Calculated properties

compound & symmetry & functional & result \\
\hline
TaScBiO$_6$ & P4$_2$nm & r²SCAN & states at Fermi level with spin-orbit coupling 0.19 per eV per atom \\
Pt$_3$Ni$_2$La & P6/mmm & r²SCAN & states at Fermi level with spin-orbit coupling 0.76 per eV per atom; cohesive energy with spin-orbit coupling 5.44 eV/atom \\
Ca2Pd3Sn & R-3m & r²SCAN & states at Fermi level with spin-orbit coupling 0.26 per eV per atom \\
AuNaP & C2/m & r²SCAN & states at Fermi level with spin-orbit coupling 0.05 per eV per atom \\
IrLa$_2$S & R$\bar{3}$m & r2SCAN+rVV10 & states at Fermi level with spin-orbit coupling 0.61 per eV per atom; cohesive energy with spin-orbit coupling 6.07 eV/atom \\
Au$_4$Y$_3$La$_3$ & Amm2 & r²SCAN & states at Fermi level with spin-orbit coupling 0.94 per eV per atom \\
TlSc$_3$B & Pm$\bar{3}$m & r²SCAN & states at Fermi level with spin-orbit coupling 0.81 per eV per atom \\
Pt$_2$YCa & P4/mmm & r²SCAN & states at Fermi level with spin-orbit coupling 0.41 per eV per atom; cohesive energy with spin-orbit coupling 5.21 eV/atom \\
PtFeMn$_2$ & I$\bar{4}$m2 & r²SCAN & states at Fermi level with spin-orbit coupling 0.52 per eV per atom; cohesive energy with spin-orbit coupling 4.38 eV/atom \\
Pt$_5$IrRh$_6$ & Immm & r²SCAN & states at Fermi level with spin-orbit coupling 1.41 per eV per atom; cohesive energy with spin-orbit coupling 5.34 eV/atom \\
Np$_2$PaCs$_3$Te$_6$ & C2/m & r2SCAN+rVV10 & states at Fermi level with spin-orbit coupling 0.52 per eV per atom \\
AlPtTa & I4mm & r²SCAN & states at Fermi level with spin-orbit coupling 0.33 per eV per atom; cohesive energy with spin-orbit coupling 6.13 eV/atom \\
Co$_2$MoNb$_2$Ta & Fmm2 & r²SCAN & states at Fermi level with spin-orbit coupling 0.81 per eV per atom \\
Au6GaSb2 & C2/m & r²SCAN & states at Fermi level with spin-orbit coupling 0.35 per eV per atom \\
NiRh4Pt7 & P-3m1 & r²SCAN & states at Fermi level with spin-orbit coupling 1.41 per eV per atom; cohesive energy with spin-orbit coupling 5.15 eV/atom \\
PtIrMnTa & Pmmm & r²SCAN & states at Fermi level with spin-orbit coupling 0.52 per eV per atom; cohesive energy with spin-orbit coupling 6.18 eV/atom \\